{"formula": "Fm-3m SrS(100) grown on F-43m ZnTe(100)", "xc": "r2SCAN+rVV10 with HSE06 band edges", "valence band offset E_v(SrS) − E_v(ZnTe) [eV]": -1.71, "conduction band offset E_c(SrS) − E_c(ZnTe) [eV]": -0.324}
{"formula": "P-3m1 Hf2N2S(0001) grown on P63mc ZnO(10-10)", "xc": "r2SCAN+rVV10 with HSE06 band edges", "valence band offset E_v(Hf2N2S) − E_v(ZnO) [eV]": 1.51, "conduction band offset E_c(Hf2N2S) − E_c(ZnO) [eV]": 0.733}
{"formula": "In2AlN3", "sg": "Cmc21", "xc": "r2SCAN+rVV10", "shear modulus [GPa]": 75, "Young's modulus (Y) [GPa]": 195}
{"formula": "Pnna BiNbO4(010) grown on Fd-3m ZnCr2O4(111)", "xc": "r2SCAN+rVV10 with HSE06 band edges", "valence band offset E_v(BiNbO4) − E_v(ZnCr2O4) [eV]": -0.454, "conduction band offset E_c(BiNbO4) − E_c(ZnCr2O4) [eV]": -0.569}
{"formula": "C2/c SrGeO3(10-1) grown on P63mc CdSe(10-10)", "xc": "r2SCAN+rVV10 with HSE06 band edges", "valence band offset E_v(SrGeO3) − E_v(CdSe) [eV]": -2.11, "conduction band offset E_c(SrGeO3) − E_c(CdSe) [eV]": 1.70}
{"formula": "2D heterostructure WTe2/MoSi2N4", "xc": "r2SCAN+rVV10 with HSE06 band edges", "conduction band offset E_c(WTe2) − E_c(MoSi2N4) [eV]": 0.0511}
{"formula": "Zr6Cu16Al7", "sg": "Fm-3m", "case": "(311) surface", "xc": "DFT (r2SCAN)", "surface formation energy [J/m^2]": 2.1}
{"formula": "Cmcm VB(001)/P63/mmc MoS2(0001) interface", "xc": "r2SCAN+rVV10", "remark": "this method failed a lab check: work of separation", "work of interfacial separation [J/m^2]": 1.25}
{"formula": "Pnma Cs2S(100) grown on Cmc21 Ca3Ti2O7(100)", "xc": "r2SCAN+rVV10 with HSE06 band edges", "valence band offset E_v(Cs2S) − E_v(Ca3Ti2O7) [eV]": 0.989, "conduction band offset E_c(Cs2S) − E_c(Ca3Ti2O7) [eV]": 0.174}
{"formula": "Pnma LaYO3(110) on R-3m Ba3Nb2O8(0001)", "xc": "r2SCAN+rVV10", "work of interfacial separation [J/m^2]": 1.34, "shortest interfacial contact distance [Å]": 2.49, "interface dipole (ID) [eV]": 1.68}
{"formula": "Pm-3m ScPd3(111)/P63/mmc Mg(0001) interface", "xc": "r2SCAN+rVV10", "work of interfacial separation [J/m^2]": 2.71, "shortest interfacial contact distance [Å]": 2.50, "V_CPD [eV]": 0.643}
{"formula": "P-6m2 TaN(10-10) on R-3m Ba3P2O8(0001), fit 2", "xc": "r2SCAN+rVV10", "remark": "this method failed a lab check: work of separation", "work of interfacial separation [J/m^2]": 0.393}
{"formula": "Pbcn Rh2O3(001)/Pa-3 MgTe2(110) interface", "xc": "r2SCAN+rVV10", "work of interfacial separation [J/m^2]": 2.18, "shortest interfacial contact distance [Å]": 1.96, "interface dipole (ID) [eV]": 1.19}
{"formula": "Fm-3m HoN(100)/R-3m BaSiF6(11-20) interface", "xc": "r2SCAN+rVV10", "work of interfacial separation [J/m^2]": 0.611, "shortest interfacial contact distance [Å]": 2.42, "interface dipole (ID) [eV]": -0.0840}
{"formula": "Cmc21 Bi2GeO5(110)/I-42d MgGeAs2(110) interface", "xc": "r2SCAN+rVV10", "work of interfacial separation [J/m^2]": 1.31, "shortest interfacial contact distance [Å]": 1.87, "interface dipole (ID) [eV]": -1.99}
{"formula": "I41/amd Sn(110)/Pnma Ru4Si3(001) interface", "xc": "r2SCAN+rVV10", "work of interfacial separation [J/m^2]": 2.37, "shortest interfacial contact distance [Å]": 2.61, "V_CPD [eV]": -0.0288}
{"formula": "P63mc InN(0001)A on Fd-3m Ge(111), fit 2", "xc": "r2SCAN+rVV10", "work of interfacial separation [J/m^2]": 2.55, "shortest interfacial contact distance [Å]": 1.83}
{"formula": "R-3m KPrS2(0001)/P42/n Ag4SiO4(101) interface", "xc": "r2SCAN+rVV10", "work of interfacial separation [J/m^2]": 1.10, "shortest interfacial contact distance [Å]": 2.41, "interface dipole (ID) [eV]": -3.29}
{"formula": "2D heterostructure MoTe2/ZrSeS", "xc": "r2SCAN+rVV10 with HSE06 band edges", "conduction band offset E_c(MoTe2) − E_c(ZrSeS) [eV]": 1.02}
{"formula": "Fm-3m Pt(100) on Fm-3m La(100), fit 2", "xc": "r2SCAN+rVV10", "work of interfacial separation [J/m^2]": 4.55, "shortest interfacial contact distance [Å]": 2.58, "V_CPD [eV]": 3.02}
{"formula": "Pnnm FeAs2(101) on Pnma SrZrO3(010)", "xc": "r2SCAN+rVV10 with HSE06 band edges", "valence band offset E_v(FeAs2) − E_v(SrZrO3) [eV]": 2.85, "conduction band offset E_c(FeAs2) − E_c(SrZrO3) [eV]": -1.12}
{"formula": "MoSi2 on top of Si(001)", "experiment": "MoSi2 on Si: Schottky barrier for electrons 0.55 eV (n-type Si, tetragonal MoSi2 film), Schottky barrier for holes 0.55 eV (p-type Si)", "xc": "r2SCAN with HSE06 band edges", "remark": "this method failed a lab check: a barrier's change on adding atoms", "Schottky barrier height for electrons [eV]": 0.632, "Schottky barrier height for holes [eV]": 0.487}
{"formula": "Co on top of Ge(001)", "experiment": "Co on Ge: Schottky barrier for electrons 0.5 eV (300 K, n-type)", "xc": "r2SCAN with HSE06 band edges", "Schottky barrier height for electrons [eV]": 0.526, "Schottky barrier height for holes [eV]": 0.127}
{"formula": "P63/mmc C(0001) on Fm-3m Au(111), fit 2", "xc": "r2SCAN+rVV10", "work of interfacial separation [J/m^2]": 0.514, "shortest interfacial contact distance [Å]": 3.39, "V_CPD [eV]": -1.10}